Calculations on a neutral Cu atom interacting with a neutral Ge atom in vacuum (lowest electronic state found, relative to the separate atoms) with scalar-relativistic Hartree-Fock (remark: not checked against measurements) yield an interaction energy (0.6 Å apart) of 807.9 eV, an interaction energy (0.7 Å apart) of 467.5 eV, an interaction energy (0.8 Å apart) of 278.6 eV, an interaction energy (0.9 Å apart) of 167.8 eV, an interaction energy (1 Å apart) of 98.81 eV and an interaction energy (1.1 Å apart) of 59.36 eV.

With scalar-relativistic r2SCAN, we obtain for an isolated pair of neutral Sr and Lu atoms (lowest electronic state found, relative to the separate atoms) (remark: not checked against measurements) an interaction energy (0.8 Å apart) of 557.3 eV, an interaction energy (0.9 Å apart) of 346.1 eV, an interaction energy (1 Å apart) of 219.7 eV, an interaction energy (1.1 Å apart) of 142.5 eV, an interaction energy (1.2 Å apart) of 93.96 eV and an interaction energy (1.3 Å apart) of 63.18 eV.

With scalar-relativistic Hartree-Fock, we obtain for a neutral F atom interacting with a neutral Ba atom in vacuum (lowest electronic state found, relative to the separate atoms) (remark: not checked against measurements) an interaction energy (1.8 Å apart) of -2.745 eV.

With scalar-relativistic ωB97M-V, we obtain for a neutral Y atom interacting with a neutral Au atom in vacuum (lowest electronic state found, relative to the separate atoms) (remark: not checked against measurements) an interaction energy (0.8 Å apart) of 673.1 eV, an interaction energy (0.9 Å apart) of 407.7 eV, an interaction energy (1 Å apart) of 250.9 eV, an interaction energy (1.1 Å apart) of 157.2 eV, an interaction energy (1.2 Å apart) of 99.88 eV and an interaction energy (1.3 Å apart) of 63.99 eV.

With scalar-relativistic ωB97M-V, we obtain for a neutral Al atom interacting with a neutral P atom in vacuum (lowest electronic state found, relative to the separate atoms) (remark: not checked against measurements) an interaction energy (0.4 Å apart) of 952.5 eV, an interaction energy (0.45 Å apart) of 736.2 eV, an interaction energy (0.5 Å apart) of 549.4 eV, an interaction energy (0.6 Å apart) of 308.7 eV, an interaction energy (0.7 Å apart) of 183.5 eV and an interaction energy (0.8 Å apart) of 115.3 eV.

With scalar-relativistic LDA, we obtain for an isolated pair of neutral Ca and Y atoms (lowest electronic state found, relative to the separate atoms) (remark: not checked against measurements) an interaction energy (1.2 Å apart) of 59.90 eV, an interaction energy (1.3 Å apart) of 40.69 eV, an interaction energy (1.4 Å apart) of 27.61 eV, an interaction energy (1.5 Å apart) of 18.67 eV, an interaction energy (1.6 Å apart) of 12.54 eV and an interaction energy (1.8 Å apart) of 5.540 eV.

With scalar-relativistic PBE0, we obtain for an isolated pair of neutral Al and Xe atoms (lowest electronic state found, relative to the separate atoms) (remark: not checked against measurements) an interaction energy (1.2 Å apart) of 67.77 eV, an interaction energy (1.3 Å apart) of 49.04 eV, an interaction energy (1.4 Å apart) of 35.40 eV, an interaction energy (1.5 Å apart) of 25.41 eV, an interaction energy (1.6 Å apart) of 18.17 eV and an interaction energy (1.8 Å apart) of 9.267 eV.

Calculations on a neutral Ba atom interacting with a neutral La atom in vacuum (lowest electronic state found, relative to the separate atoms) with scalar-relativistic LDA (remark: not checked against measurements) yield an interaction energy (0.35 Å apart) of 10986.0 eV, an interaction energy (0.4 Å apart) of 7562.7 eV, an interaction energy (0.45 Å apart) of 5383.7 eV, an interaction energy (0.5 Å apart) of 3811.5 eV, an interaction energy (0.6 Å apart) of 2074.5 eV and an interaction energy (0.7 Å apart) of 1253.2 eV.

Calculations on a neutral O atom interacting with a neutral Tc atom in vacuum (lowest electronic state found, relative to the separate atoms) with scalar-relativistic LDA (remark: not checked against measurements) yield an interaction energy (0.15 Å apart) of 11241.5 eV, an interaction energy (0.2 Å apart) of 6589.0 eV, an interaction energy (0.25 Å apart) of 4126.3 eV, an interaction energy (0.3 Å apart) of 2689.5 eV, an interaction energy (0.35 Å apart) of 1823.1 eV and an interaction energy (0.4 Å apart) of 1283.0 eV.

With scalar-relativistic Hartree-Fock, we obtain for a neutral Zn atom interacting with a neutral As atom in vacuum (lowest electronic state found, relative to the separate atoms) (remark: not checked against measurements) an interaction energy (2 Å apart) of 1.735 eV, an interaction energy (2.2 Å apart) of 0.646 eV and an interaction energy (2.4 Å apart) of 0.244 eV.

Calculations on a neutral Ar atom interacting with a neutral Sc atom in vacuum (lowest electronic state found, relative to the separate atoms) with scalar-relativistic MP2 (remark: not checked against measurements) yield an interaction energy (0.5 Å apart) of 850.0 eV, an interaction energy (0.6 Å apart) of 516.6 eV, an interaction energy (0.7 Å apart) of 329.6 eV, an interaction energy (0.8 Å apart) of 206.7 eV, an interaction energy (0.9 Å apart) of 130.6 eV and an interaction energy (1 Å apart) of 87.13 eV.

Calculations on a neutral Rb atom interacting with a neutral Tc atom in vacuum (lowest electronic state found, relative to the separate atoms) with scalar-relativistic ωB97M-V (remark: not checked against measurements) yield an interaction energy (0.3 Å apart) of 9773.2 eV, an interaction energy (0.4 Å apart) of 4636.4 eV, an interaction energy (0.45 Å apart) of 3320.4 eV, an interaction energy (0.5 Å apart) of 2367.2 eV, an interaction energy (0.6 Å apart) of 1299.9 eV and an interaction energy (0.7 Å apart) of 778.2 eV.

Calculations on a neutral Ca atom interacting with a neutral Ni atom in vacuum (lowest electronic state found, relative to the separate atoms) with scalar-relativistic PBE0 (remark: not checked against measurements) yield an interaction energy (0.2 Å apart) of 10456.4 eV, an interaction energy (0.25 Å apart) of 6430.2 eV, an interaction energy (0.3 Å apart) of 4122.4 eV, an interaction energy (0.35 Å apart) of 2769.7 eV, an interaction energy (0.4 Å apart) of 1949.2 eV and an interaction energy (0.45 Å apart) of 1423.3 eV.

Calculations on a neutral Ni atom interacting with a neutral Hg atom in vacuum (lowest electronic state found, relative to the separate atoms) with scalar-relativistic MP2 (remark: not checked against measurements) yield an interaction energy (0.8 Å apart) of 465.0 eV, an interaction energy (0.9 Å apart) of 284.2 eV, an interaction energy (1 Å apart) of 179.0 eV, an interaction energy (1.1 Å apart) of 114.5 eV, an interaction energy (1.2 Å apart) of 73.72 eV and an interaction energy (1.3 Å apart) of 47.21 eV.

Calculations on a neutral Cl atom interacting with a neutral La atom in vacuum (lowest electronic state found, relative to the separate atoms) with scalar-relativistic Hartree-Fock (remark: not checked against measurements) yield an interaction energy (0.25 Å apart) of 9865.1 eV, an interaction energy (0.3 Å apart) of 6459.3 eV, an interaction energy (0.35 Å apart) of 4347.8 eV, an interaction energy (0.4 Å apart) of 3054.5 eV, an interaction energy (0.45 Å apart) of 2223.4 eV and an interaction energy (0.5 Å apart) of 1663.5 eV.

With scalar-relativistic r2SCAN, we obtain for an isolated pair of neutral B and Ti atoms (lowest electronic state found, relative to the separate atoms) (remark: not checked against measurements; r2SCAN's free Ti atom has a configuration that isn't the lowest in CCSD(T)) an interaction energy (0.6 Å apart) of 172.4 eV, an interaction energy (0.7 Å apart) of 99.33 eV, an interaction energy (0.8 Å apart) of 56.29 eV, an interaction energy (0.9 Å apart) of 32.01 eV, an interaction energy (1 Å apart) of 18.26 eV and an interaction energy (1.1 Å apart) of 10.19 eV.